Calculated properties

thermal ALD Rh on Rh(111), pulse sequence RhH(PF3)4 → O2 → NH3, doses: 10 Pa for 2 s then 100 Pa for 10 s then 100 Pa for 10 s, with 5 s purges | a mean-field microkinetic model on optB88-vdW//rev-vdW-DF2 (worse than guessing on published processes) (remark: this model missed its lab check; no growth of Rh; that may be false, as this functional puts deposition too far uphill; the precursor alone deposits more if its residues can form a compound) | net growth per cycle of rhodium at a deposition temperature of 400 °C 0.056 atoms/nm²